DFT results

Q: What does HSE06 give for an In dangling bond (backed by two As and one O) near the interface of HfO2 on In-terminated InAs(001) (0.3 Å into the InAs from interface 1, the upper cation-terminated (001) face of InAs against HfO2, total charge +1, reaction: In-H + H on an anion → bare In + H2) (remark: one path at one site in one model; the atom ends bonded to another, not bare; an end point may not be fully relaxed; not checked against measurements)?
A: The E_FS relative to isolated DB⁰ + H2(g) + h⁺ at the InAs VBM is -0.84 eV.